Calculations on Li incorporated on the Ag sublattice (LiAg) (site 3 of 3) in tetragonal Ca2Ag4ZnAl3 (P-4m2, no. 115) (1 out of 16) with PET-MAD-S 1.6 (machine-learned potential) yield a substitution energy of 0.54 eV.

With optB88-vdW, we obtain for CaMg8 (I4/mmm) a density of states within about 0.4 eV of the Fermi level of 0.450 states/eV per atom.